DFT-LDA run on cubic Laves phase CaPt2 finished: D(E) averaged from about 0.2 eV below to about 0.2 eV above E_F = 0.702 states/eV per atom
GGA-PBEsol run on Co3Al (P-3m1) (remark: not the ground state) finished: D(E) averaged from about 0.2 eV below to about 0.2 eV above E_F = 1.107 states/eV per atom, mean Fermi velocity ⟨v_F⟩ = 2.467 10⁵ m/s, spin polarisation in the vicinity of the Fermi level = -48.58 %, maximum site-projected spin moment = 1.699 μ_B